Calculated properties

With BEEF-vdW, we obtain for Zr6ScGa2O3 (C2/m) an E_f of -1.33 eV atom⁻¹. With rMS-RPBEl, we obtain for ZrZnGa (F-43m) an E_f of -0.20 eV atom⁻¹.